With r2SCAN+U, we obtain for Cr3Ta8O24 (Imm2) a states at Fermi level with spin-orbit coupling of 0.08 per eV per atom.
Calculations on rhombohedral VFe$_{2}$Ni (R$\bar{3}$m) with r2SCAN yield an electrons per atom (filled shells, V 3d) of 3.9, a band centre from the Fermi level (filled shells, V 3d) of -2.46 eV, an electrons per atom (filled shells, Fe 3d) of 6.8, a band centre from the Fermi level (filled shells, Fe 3d) of -2.78 eV, an electrons per atom (filled shells, Ni 3d) of 8.8 and a band centre from the Fermi level (filled shells, Ni 3d) of -2.40 eV.